First-principles data

crystalline Ru3Zr–a-Al2O3 interface, with 4.5 O/nm² at the interface / r2SCAN (remark: a learned potential made the glass; this method failed its lab check) / effective work function: 4.320 eV
Tc3Si on amorphous Al2O3 / r2SCAN (remark: a learned potential made the glass; this method failed a lab check: effective work function on HfO₂) / effective work function: 4.278 eV
crystalline W3AlN4–a-HfO2 interface, with 2 O/nm² at the interface / r2SCAN (remark: a learned potential made the glass; this method failed its lab check) / effective work function: 5.031 eV
SrTi–a-ZrO2 interface / r2SCAN (remark: a learned potential made the glass; this method failed a lab check: effective work function on HfO₂) / effective work function: 3.554 eV
largely disordered Hf3Pt–a-ZrO2 interface, with 4.5 O/nm² at the interface / r2SCAN (remark: a learned potential made the glass; this method failed its lab check) / effective work function: 3.760 eV
crystalline Ta3Tl on amorphous Al2O3 / r2SCAN (remark: a learned potential made the glass; this method failed its lab check) / effective work function: 4.174 eV
CoZn–a-ZrO2 interface / r2SCAN (remark: a learned potential made the glass; this method failed a lab check: effective work function on HfO₂) / effective work function: 3.828 eV
crystalline HfTiC2–a-ZrO2 interface / r2SCAN (remark: a learned potential made the glass; this method failed its lab check) / effective work function: 4.539 eV
largely disordered Tl3Mo–a-HfO2 interface, with 2 O/nm² at the interface / r2SCAN (remark: a learned potential made the glass; this method failed its lab check) / effective work function: 4.381 eV
Zr3Mo–a-ZrO2 interface / r2SCAN (remark: a learned potential made the glass; this method failed a lab check: effective work function on HfO₂) / effective work function: 3.801 eV
crystalline rhodium–a-Al2O3 interface, with 7 O/nm² at the interface / r2SCAN (remark: a learned potential made the glass; this method failed its lab check) / effective work function: 6.451 eV
AgIr–a-SiO2 interface / r2SCAN (remark: a learned potential made the glass) / effective work function: 3.990 eV / work function of the parted electrode: 4.073 eV / unrelaxed work of separation: 0.302 J/m²
largely disordered CdTi–a-ZrO2 interface, with 7 O/nm² at the interface / r2SCAN (remark: a learned potential made the glass; this method failed its lab check) / effective work function: 3.687 eV
Mo3In–a-Al2O3 interface / r2SCAN (remark: a learned potential made the glass; this method failed a lab check: effective work function on HfO₂) / effective work function: 4.069 eV
BiZn–a-HfO2 interface / r2SCAN (remark: a learned potential made the glass; this method failed a lab check: effective work function on HfO₂) / effective work function: 4.047 eV
largely disordered BeTa–a-HfSiO4 interface, with 2 O/nm² at the interface / r2SCAN (remark: a learned potential made the glass; this method failed its lab check) / effective work function: 3.887 eV
aluminum antimonide–a-Al2O3 interface / r2SCAN (remark: a learned potential made the glass; this method failed a lab check: effective work function on HfO₂) / effective work function: 3.573 eV
largely disordered NiTa–a-HfO2 interface, with 4.5 O/nm² at the interface / r2SCAN (remark: a learned potential made the glass; this method failed its lab check) / effective work function: 4.248 eV
largely disordered CdTi–a-HfO2 interface, with 4.5 O/nm² at the interface / r2SCAN (remark: a learned potential made the glass; this method failed its lab check) / effective work function: 3.932 eV
crystalline Au3Cu–a-ZrO2 interface, with 4.5 O/nm² at the interface / r2SCAN (remark: a learned potential made the glass; this method failed its lab check) / effective work function: 5.957 eV
Y3Sb–a-HfO2 interface / r2SCAN (remark: a learned potential made the glass; this method failed a lab check: effective work function on HfO₂) / effective work function: 3.274 eV
Os3Ru–a-Al2O3 interface / r2SCAN (remark: a learned potential made the glass; this method failed a lab check: effective work function on HfO₂) / effective work function: 4.518 eV
largely disordered BaTi on amorphous HfO2 with 2 O/nm² between them / r2SCAN (remark: a learned potential made the glass; this method failed its lab check) / effective work function: 3.334 eV
crystalline Rh3Hf–a-HfO2 interface, with 2 O/nm² at the interface / r2SCAN (remark: a learned potential made the glass; this method failed its lab check) / effective work function: 4.503 eV